Computed values

Compound & Space group & Method & Magnetic moment [μB per atom] & experimental value \\
\hline
antiperovskite Co$_4$N & - & r²SCAN & 1.37 & - \\
CoF$_2$ & P4$_2$/mnm & r²SCAN+U & 0.00 & - \\
CoFeY$_2$ & R3m & r²SCAN+rVV10 & 0.00 & - \\
Mo$_3$S$_4$ & P$\bar{1}$ & r²SCAN & 0.00 & - \\
La2NiIrO6 & P21/c & r²SCAN+U & 0.10 & - \\
UAsP & P4/nmm & r²SCAN & 0.00 & - \\
Fe$_2$InO$_4$ & C2/m & r²SCAN+U & 0.00 & - \\
At$_2$Gd$_2$Pb & P$\bar{3}$m1 & r²SCAN+rVV10 & 0.00 & - \\
Fe2P-type Mn2P & P-62m & r²SCAN & 1.37 & - \\
Ba$_2$Gd$_2$O$_5$ & P4mm & r²SCAN & 0.00 & - \\
schafarzikite-type MnO$_4$Sb$_2$ & - & r²SCAN+U & 0.00 & - \\
La$_5$O$_{13}$Si$_3$ & P6$_3$/m & r²SCAN & 0.00 & - \\
Ba2NiP & Imm2 & r²SCAN+rVV10 & 0.25 & - \\
tetrataenite (FeNi) & - & r²SCAN & 1.76 & Fe0.5Ni0.5 (alloy, Fm-3m): saturation moment per atom = 1.56 μB (single crystal, 300 K, disordered, volume magnetization) \\
Fe$_2$O$_5$Sr$_3$ & Immm & r²SCAN+U & 0.00 & - \\
Ca$_3$Ni$_2$O$_7$ & Cmc2$_1$ & r²SCAN+U & 0.00 & - \\